Computed values

AlBr2I/γ-TiAl(110) (Al-terminated) | optB88-vdW//rev-vdW-DF2 (remark: the same calculation in rev-vdW-DF2 missed its lab check on binding energies) | harmonic free energy of adsorption at 10 Pa and 200 °C -0.80 eV | harmonic free energy of adsorption at 10 Pa and 300 °C -0.53 eV | harmonic free energy of adsorption at 10 Pa and 400 °C -0.27 eV
AlH2(dmap) adsorbed on Al-terminated θ-CuAl2(001), dmap: 1-dimethylamino-2-propoxide | optB88-vdW//rev-vdW-DF2 (remark: the same calculation in rev-vdW-DF2 missed its lab check on binding energies) | harmonic free energy of adsorption at 10 Pa and 200 °C -0.81 eV | harmonic free energy of adsorption at 10 Pa and 300 °C -0.51 eV | harmonic free energy of adsorption at 10 Pa and 400 °C -0.21 eV
SiCl3CH3 on Si-terminated h-MoSi2(10-11) | r2SCAN+rVV10//rev-vdW-DF2 (remark: the same calculation in rev-vdW-DF2 missed its lab check on binding energies) | harmonic free energy of adsorption at 10 Pa and 200 °C 0.73 eV | harmonic free energy of adsorption at 10 Pa and 300 °C 0.97 eV | harmonic free energy of adsorption at 10 Pa and 400 °C 1.21 eV
N2 on the Ru/Si-terminated CsCl-type RuSi(110) surface | r2SCAN+rVV10//rev-vdW-DF2 (remark: the same calculation in rev-vdW-DF2 missed its lab check on binding energies) | harmonic free energy of adsorption at 10 Pa and 200 °C 0.51 eV | harmonic free energy of adsorption at 10 Pa and 300 °C 0.74 eV | harmonic free energy of adsorption at 10 Pa and 400 °C 0.95 eV
Mo(111) with adsorbed SiCl2 | optB88-vdW//rev-vdW-DF2 (remark: the same calculation in rev-vdW-DF2 missed its lab check on binding energies; some starts fell apart, so it may be short-lived) | harmonic free energy of adsorption at 10 Pa and 200 °C -2.11 eV | harmonic free energy of adsorption at 10 Pa and 300 °C -1.86 eV | harmonic free energy of adsorption at 10 Pa and 400 °C -1.60 eV
cyclo-[CH2CH2CH2CH2CHCH] on Al-terminated RuAl(100) | optB88-vdW//rev-vdW-DF2 (remark: the same calculation in rev-vdW-DF2 missed its lab check on binding energies) | harmonic free energy of adsorption at 10 Pa and 200 °C 0.33 eV | harmonic free energy of adsorption at 10 Pa and 300 °C 0.60 eV | harmonic free energy of adsorption at 10 Pa and 400 °C 0.87 eV
Cu(111) with adsorbed CuI | rev-vdW-DF2 (remark: this method missed its lab check on binding energies) | harmonic free energy of adsorption at 10 Pa and 200 °C -1.41 eV | harmonic free energy of adsorption at 10 Pa and 300 °C -1.18 eV | harmonic free energy of adsorption at 10 Pa and 400 °C -0.94 eV
Ru(Me-amd)2(CO)2 adsorbed on Ru(10-15), Me-amd: N,N'-dimethylacetamidinate | rev-vdW-DF2 (remark: this method missed its lab check on binding energies; some starts fell apart, so it may be short-lived) | harmonic free energy of adsorption at 10 Pa and 200 °C -3.64 eV | harmonic free energy of adsorption at 10 Pa and 300 °C -3.21 eV | harmonic free energy of adsorption at 10 Pa and 400 °C -2.77 eV
surface-bound H2 on IrSi (011) in the b < a < c axis setting, Si-terminated | optB88-vdW//rev-vdW-DF2 (remark: the same calculation in rev-vdW-DF2 missed its lab check on binding energies) | harmonic free energy of adsorption at 10 Pa and 200 °C 0.65 eV | harmonic free energy of adsorption at 10 Pa and 300 °C 0.79 eV | harmonic free energy of adsorption at 10 Pa and 400 °C 0.92 eV
C2H6 adsorbed on Rh(211) | rev-vdW-DF2 (remark: this method missed its lab check on binding energies) | harmonic free energy of adsorption at 10 Pa and 200 °C 0.60 eV | harmonic free energy of adsorption at 10 Pa and 300 °C 0.80 eV | harmonic free energy of adsorption at 10 Pa and 400 °C 1.00 eV
CH3Br adsorbed on Mo/N-terminated β-Mo2N(001) | RPBE//rev-vdW-DF2 (remark: the same calculation in rev-vdW-DF2 missed its lab check on binding energies) | harmonic free energy of adsorption at 10 Pa and 200 °C 0.88 eV | harmonic free energy of adsorption at 10 Pa and 300 °C 1.10 eV | harmonic free energy of adsorption at 10 Pa and 400 °C 1.31 eV
Al(CH3)Cl2 on Al/Co-terminated CoAl(110) | rev-vdW-DF2 (remark: this method missed its lab check on binding energies; some starts fell apart, so it may be short-lived) | harmonic free energy of adsorption at 10 Pa and 200 °C -0.47 eV | harmonic free energy of adsorption at 10 Pa and 300 °C -0.21 eV | harmonic free energy of adsorption at 10 Pa and 400 °C 0.04 eV